First-principles data

## m-HfO2(-111) surface, modified from bare by replacing O with 2 Cl (0.8 nm⁻²), recoil ejection of Hf from the surface, Hf given momentum along the outward surface normal, 5 Hf-O and 2 Hf-Cl bonds to the rest of the surface, Δz = 1.77 Å below the highest atom, 1.31 nm² cell, 0 K
RPBE on r2SCAN geometries results
remark: not checked against measurements
unrelaxed removal energy of neutral Hf (all atoms fixed): 22.16 eV

## initially clean asymmetric-dimer Si(100)-p(2×2) with H added to a coverage of 8.5 × 10¹⁴ atoms/cm², recoil ejection of SiH2 from the surface, whole SiH2 group kicked along the outward surface normal, 2 Si–Si bonds to the surface, group's Si atom 1.28 Å below the topmost atom, 1.18 nm² cell, 0 K
r²SCAN results
remark: this method missed its lab check on differences between elements' cohesive energies
energy cost of removing a neutral SiH2 group with both fragment and surface held rigid: 5.08 eV

## initially clean Al(111) with 7.3 Cl atoms added per nm², recoil ejection of Cl from the surface, outward normal impulse on an outermost chlorine atom bound to 1 surface aluminum atom, 0.83 nm² simulation cell at 0 K
RPBE on r2SCAN geometries results
remark: the same calculation in r2SCAN missed its lab check on differences between elements' cohesive energies; may be of another electronic state than r2SCAN's
unrelaxed removal energy of neutral Cl (all atoms fixed): 4.91 eV